F at the Σ5 (310)[001] symmetric tilt grain boundary in fcc Au, substituting for Au 1.3 Å from the boundary plane, one solute atom per 0.54 nm² by DFT (r2SCAN) (remark: this method missed its lab check) => solute binding energy relative to a substitutional site in bulk Au, negative if bound -0.17 eV